{"compound": "InGaZnO4 (amorphous, low density, 4.75 g/cm³)", "system": "O atom (bonded to 2 In and 1 Ga; 3.16 Å from the defect) at interstitial H (charge -1; as a hydroxyl; nearest metals Zn at 2.6 Å, Zn at 2.7 Å, In at 3.0 Å, Ga at 3.5 Å and In at 3.8 Å)", "method": "LAK on r2SCAN geometries", "remark": "such values missed their lab check; a learned potential made the glass; the structure isn't a minimum in HSE06; metals trap two of the electrons, and in HSE06 such forms are almost never as stable as charge +1; includes a lasting rearrangement of the glass", "oxygen-17 quadrupolar coupling C_Q [MHz]": 4.29}
{"compound": "a-In-Zn-O (cation ratio In:Zn = 5:1)", "system": "O atom (bonded to 3 In and 1 Zn at 1.92 to 2.44 Å), melt-quench model no. 7, without defects", "method": "r²SCAN", "remark": "such values missed their lab check; a learned potential made the glass", "oxygen-17 quadrupolar coupling C_Q [MHz]": 2.87, "quadrupole asymmetry parameter η": 0.52}
{"compound": "a-In-Zn-O (cation ratio In:Zn = 2:1)", "system": "O atom (bonded to 2 In and 2 Zn at 2.01 to 2.42 Å), melt-quench model no. 8, without defects", "method": "HSE06 on r2SCAN geometries", "remark": "such values missed their lab check; a learned potential made the glass", "oxygen-17 quadrupolar coupling C_Q [MHz]": -2.59}
{"compound": "a-In–Ga–Zn–O with cation ratio In:Ga:Zn = 10:1:1", "system": "O atom (bonded to 2 In and 1 Zn; 2.73 Å from the defect) at an O vacancy holding one H (charge +1; as H on metal; the missing O was bonded to 2 Ga and 1 Zn; nearest metals Ga at 1.8 Å, Zn at 1.9 Å, Ga at 2.8 Å, Ga at 3.2 Å and In at 3.5 Å)", "method": "r²SCAN", "remark": "such values missed their lab check; a learned potential made the glass", "oxygen-17 quadrupolar coupling C_Q [MHz]": 3.01, "quadrupole asymmetry parameter η": 0.39}